Simulation summary

According to HSEsol, AlSbSe4 (space group C2/m) has a DOS near E_F (about ±0.4 eV) of 0.317 states/eV per atom.
At the DFT-PBEsol level, Hg2Cu4Si2Te5S3 (space group P1) shows a computed energy band gap of 0.16 eV.
At the vdW-DF3-opt2 level, PdZrAs (space group P31m) shows a DOS near E_F (about ±0.4 eV) of 0.599 states/eV per atom.
At the DFT-PBEsol level, Ta2PbCdO7 (space group Imma) (remark: doubtful) shows a direction-averaged hole mass m_h (harmonic mean) of 1.561 m0.
At the DFT-r2SCAN level, the point defect Ir_Al in AlTi2C MAX phase (1/8 substitution) shows a cell length a of 3.039 angstrom, a unit-cell parameter c of 13.69 angstrom, an average of the 12 shortest interatomic distances from the doping site of 2.929 angstrom and a ΔV_atom/V_atom of -1.250 %.
At the DFT-r2SCAN level, ZrMoTe4 (space group Cm) (remark: doubtful: it includes the strain energy of another functional's geometry) shows a ΔE_f of -0.54 eV per atom.
According to PBEsol+D3(BJ), Ca4Rb2KCsAs4 (space group I4mm) has a ΔE_f of -0.89 eV per atom.
According to DFT-PBEsol, Pb2Ca2Te3S (space group I4/mmm) has a polycrystalline shear wave velocity of 2.017 km s⁻¹ and a Debye temperature from elastic wave velocities of 213.6 K.